Calculated properties

AgSn2Se3 (C2/c) was studied in MACE-MPA-0 (machine-learned potential), where its speed of sound (shear waves, polycrystal) equals 1.708 km s⁻¹ and its elastic-constant Debye temperature T_D equals 195.4 K.
BiAsSb2S3Te3 (Pm) was studied in rev-vdW-DF2, where its volume per atom equals 28.1 Å^3/atom.
Within PBEsol+SOC, Cs4IrS4 (C2/m) (+3% uniaxial strain along [100]) (remark: not the ground state) is found to have a net magnetization of 0.30 μB per atom.
Within DFT-PBEsol, KTlIn2ICl3 (Pm) is found to have a mean bond length between the K site and its 6 nearest neighbours of 3.241 Å.
Within rev-vdW-DF2, C6H12N2PdS4 (P-1) is found to have an orientationally averaged effective hole mass (harmonic average) of 2.789 m₀.
KAlSeTe (P2221) was studied in DFT-PBEsol, where its orientationally averaged effective hole mass (harmonic average) equals 0.510 m₀ and its energy difference ΔE with respect to the I212121 ordered configuration equals -5.529 meV per atom.
ZnHfO3 (R-3) was studied in DFT-PBEsol, where its static dielectric constant κ equals 19.9.
FePd6Cu (P4/mmm) was studied in DFT (LDA) (remark: without LO-TO splitting), where its maximum zone-center phonon frequency (no LO-TO splitting) equals 245 cm⁻¹.
Within LAK, IrCo3Si8 (Cmmm) is found to have a density of states within about 0.4 eV of the Fermi energy of 0.310 states/eV per atom.
Na2PbHfSe4 (P2/m) was studied in DFT (LDA), where its volume per atom equals 24.2 Å^3/atom.
Zr6CrAs2 (P-62m) was studied in MS2, where its density of states within about 0.2 eV of the Fermi energy equals 0.847 states/eV per atom.
Within SevenNet-l3i5 (machine-learned potential), TiMnCrO6 (P312) (+2.4% shear strain between [0001] and [1-100]) (remark: not the ground state; doubtful: the cells may differ in a second way, such as a distortion that only some of them made, so their differences needn't come from the stated change) is found to have an energy difference ΔE with respect to the unstrained lattice of 0.950 meV per atom and a shear component of the stress tensor of 1.695 GPa.
Within MACE-MPA-0 (machine-learned potential), La2As4O8BrCl (I4/mmm) is found to have a lowest optical-branch frequency at the BZ center (negative for an imaginary mode) of -366.1 cm⁻¹.
MgAlInGeO6 (R3) (on the lattice of MgAlInSnO6) was studied in PBE0, where its theoretical lowest direct bandgap equals 5.076 eV.
Within DFT-HSE06, Cd4ZnSeTe4 (Cm) is found to have a theoretical lowest direct bandgap of 1.601 eV.
Within DFT-HSE06, UNiSn5 (P4/mmm) is found to have a theoretical E_g of 0.00 eV.